First-principles data

Calculations on a vacancy of O next to interstitial H in monoclinic HfO2 (space group P21/c) (in its lowest form at each charge) with HSE (remark: not checked against measurements) yield a (-/2-) defect level above the top of the valence band of 5.45 eV, a rate of change with pressure of E_T − E_V for the (-1/-2) level of 11 meV/GPa and a d[E_C − ε(-1/-2)]/dP of -11 meV/GPa. Calculations on Li on Ga's site in β-Ga2O3 (space group C2/m) (on the Ga site with 4 O neighbours at a mean 1.84 Å, net spin 2 μB at charge 0 and 1 μB at charge -1) with DD-r2SCAN yield a (0/-) defect level above the top of the valence band of 2.15 eV and a (0/-) defect level below the bottom of the conduction band of 3.39 eV. Calculations on a vacancy of O in theta-Al2O3 (space group C2/m) (in its lowest form at each charge) with r²SCAN (remark: its two charges lie on unlike sites or axes; not checked against measurements) yield a (2+/0) defect level above the top of the valence band of 2.44 eV, a rate of change with pressure of E_T − E_V for the (+2/0) level of -11 meV/GPa and a d[E_C − ε(+2/0)]/dP of 56 meV/GPa. With HISS, we obtain for an In vacancy in InGaZnO₄ (space group P2/m, no. 10) (ordered-cation cell, In site, coordination number 6 (O), d_avg = 2.19 Å, M = 2 μB (q = -1), M = 1 μB (q = -2)) (remark: one charge is never the lowest (negative U); this method missed its lab check) a (-/2-) defect level above the top of the valence band of 1.88 eV and a (-/2-) defect level below the bottom of the conduction band of 2.17 eV. With HSE, we obtain for the F interstitial paired with a Si vacancy in diamond cubic Si (net spin moment: 0 μB for charge +1, 1 μB for charge 0) a (+/0) defect level above the top of the valence band of 0.37 eV and a (+/0) defect level below the bottom of the conduction band of 0.77 eV. With r²SCAN, we obtain for Re on the Si site in beta-Si₃N₄ (net spin moment: 0 μB for charge -1, 1 μB for charge -2, metastable defect configuration for charge -1) (remark: one charge is never the lowest (negative U); this method missed its lab check) a (-/2-) defect level above the top of the valence band of 2.10 eV and a (-/2-) defect level below the bottom of the conduction band of 2.89 eV. With r2SCAN+rVV10 + spin-orbit coupling, we obtain for V_Sn point defect in a suspended SnO monolayer (remark: the same atoms are lower as another defect; an unsure charge correction; such values missed their lab check) a (2+/+) defect level above the top of the valence band of -0.64 eV, a (2+/+) defect level below the bottom of the conduction band of 4.05 eV and a (+2/+1) charge transition level relative to the vacuum level of -6.50 eV. Calculations on a C vacancy paired with N on the C site in zinc-blende SiC (lowest-energy configuration for each charge state) with DD-r2SCAN (remark: not checked against measurements) yield a (+/0) defect level above the top of the valence band of 1.99 eV, a rate of change with pressure of E_T − E_V for the (+1/0) level of 15 meV/GPa and a d[E_C − ε(+1/0)]/dP of -17 meV/GPa. With HISS, we obtain for the H interstitial in w-AlN (net spin moment: 0 μB for charge +1, 1 μB for charge 0, metastable defect configuration for charge +1) (remark: one charge is never the lowest (negative U); this method missed its lab check) a (+/0) defect level above the top of the valence band of 4.55 eV and a (+/0) defect level below the bottom of the conduction band of 2.07 eV. Calculations on P on the O site in WO₃ (space group P2₁/c, no. 14) (Wyckoff position 4e, coordinated by 2 W at 1.97 Å on average) with HSE (remark: a lower state may be missing; not converged with the cell's size; the host's gap is unsure; not checked against measurements) yield a (3+/2+) defect level above the top of the valence band of 2.92 eV and a (3+/2+) defect level below the bottom of the conduction band of 0.19 eV. With DD-r2SCAN, we obtain for the H interstitial paired with the H interstitial in hexagonal La₂O₃ (lowest-energy configuration for each charge state) (remark: not checked against measurements) a (2+/0) defect level above the top of the valence band of 3.49 eV, a rate of change with pressure of E_T − E_V for the (+2/0) level of -46 meV/GPa and a d[E_C − ε(+2/0)]/dP of 49 meV/GPa. Calculations on a single bismuth atom adsorbed on a suspended GaS monolayer with rev-vdW-DF2 (remark: such values missed their lab check) yield a (0/-) defect level above the top of the valence band of 2.42 eV, a (0/-) defect level below the bottom of the conduction band of 0.01 eV and a (0/-1) charge transition level relative to the vacuum level of -4.02 eV. Calculations on a single Y atom adsorbed on a suspended 2H-WS₂ monolayer with dielectric-dependent range-separated hybrid r2SCAN (remark: the same atoms are lower as another defect; such values missed their lab check) yield a (+/0) defect level above the top of the valence band of 1.85 eV, a (+/0) defect level below the bottom of the conduction band of 1.07 eV, a (+1/0) charge transition level relative to the vacuum level of -4.58 eV, a (0/-) defect level above the top of the valence band of 2.97 eV, a (0/-) defect level below the bottom of the conduction band of -0.04 eV and a (0/-1) charge transition level relative to the vacuum level of -3.46 eV. With HSE, we obtain for tantalum substituting for molybdenum next to one hydrogen adatom in free-standing monolayer 2H-MoTe₂ (remark: the defect holds the carrier little better than the perfect sheet does; the same atoms are lower as another defect; a charge is only barely stable; such values missed their lab check) a (0/-) defect level above the top of the valence band of 1.55 eV, a (0/-) defect level below the bottom of the conduction band of 0.02 eV and a (0/-1) charge transition level relative to the vacuum level of -3.66 eV. Calculations on free-standing 2H-MoSe₂ monolayer with Zr at the Mo site with HSE (remark: such values missed their lab check) yield a (+/0) defect level above the top of the valence band of -0.02 eV, a (+/0) defect level below the bottom of the conduction band of 2.00 eV, a (+1/0) charge transition level relative to the vacuum level of -5.75 eV, a (0/-) defect level above the top of the valence band of 0.74 eV, a (0/-) defect level below the bottom of the conduction band of 1.23 eV and a (0/-1) charge transition level relative to the vacuum level of -4.98 eV. Calculations on H on the S site in zinc-blende CdS with DD-RSH-CAM + a hydrogenic model with r2SCAN's band mass (remark: this method missed its lab check) yield a (+/0) defect level above the top of the valence band of 2.65 eV and a (+/0) defect level below the bottom of the conduction band of 0.03 eV. Calculations on free-standing 2H-MoS₂ monolayer with H at the S site with dielectric-dependent range-separated hybrid r2SCAN (remark: such values missed their lab check) yield a (+/0) defect level above the top of the valence band of 0.97 eV, a (+/0) defect level below the bottom of the conduction band of 1.79 eV, a (+1/0) charge transition level relative to the vacuum level of -5.69 eV, a (0/-) defect level above the top of the valence band of 1.92 eV, a (0/-) defect level below the bottom of the conduction band of 0.83 eV and a (0/-1) charge transition level relative to the vacuum level of -4.74 eV. With DD-RSH-CAM, we obtain for Si on the O site in HfZrO₄ (space group P2₁, no. 4) (chemically ordered alloy, host site 2a with 2 Zr/1 Hf/1 O coordination, d_avg = 2.21 Å) (remark: an unsure finite-size correction) a (6+/2+) defect level above the top of the valence band of 4.34 eV and a (6+/2+) defect level below the bottom of the conduction band of 2.40 eV. With r2SCAN with HSE06 band edges, we obtain for Ni on the Si site in Si₂ON₂ (space group Cmc2₁, no. 36) (remark: less sure for a partly filled d or f shell; a charge may not be stable; an unsure finite-size correction; the carriers may be the host's own; the host's gap may be too narrow; this method missed its lab check) a (2-/3-) defect level above the top of the valence band of 6.49 eV and a (2-/3-) defect level below the bottom of the conduction band of 0.12 eV. Calculations on interstitial Rh in a-SiN:H with 20 at.% H (lowest-energy site per supercell, averaged over supercells) with r²SCAN (remark: not checked against measurements; the glass is a bond-switching model) yield a (+/-) defect level above the top of the valence band of 1.82 eV. With r2SCAN+rVV10 + spin-orbit coupling, we obtain for Ni substituting for Se in free-standing monolayer 1T-PtSe₂ (remark: an unsure charge correction; such values missed their lab check) a (-/2-) defect level above the top of the valence band of 2.13 eV, a (-/2-) defect level below the bottom of the conduction band of -0.74 eV and a (-1/-2) charge transition level relative to the vacuum level of -3.62 eV. Calculations on Zr substituting for W adjacent to V_Se in free-standing monolayer 2H-WSe₂ with r2SCAN+rVV10 + spin-orbit coupling (remark: such values missed their lab check) yield a (0/-) defect level above the top of the valence band of 0.38 eV, a (0/-) defect level below the bottom of the conduction band of 1.03 eV, a (0/-1) charge transition level relative to the vacuum level of -4.70 eV, a (-/2-) defect level above the top of the valence band of 1.22 eV, a (-/2-) defect level below the bottom of the conduction band of 0.19 eV and a (-1/-2) charge transition level relative to the vacuum level of -3.87 eV. With r2SCAN with HSE06 band edges, we obtain for Sb on the Si site in α-quartz SiO₂ (space group P3₂21, no. 154) (remark: the host's gap may be too narrow; this method missed its lab check) a (+/0) defect level above the top of the valence band of 3.48 eV, a (+/0) defect level below the bottom of the conduction band of 4.31 eV, a (0/-) defect level above the top of the valence band of 4.05 eV and a (0/-) defect level below the bottom of the conduction band of 3.74 eV. With HISS, we obtain for a vacancy of In in zinc-blende InP (space group F-43m) (net spin 2 μB at charge -1 and 1 μB at charge -2) (remark: the same atoms are lower as another defect; the spin is unsure; this method missed its lab check) a (-/2-) defect level above the top of the valence band of 0.96 eV and a (-/2-) defect level below the bottom of the conduction band of 0.77 eV.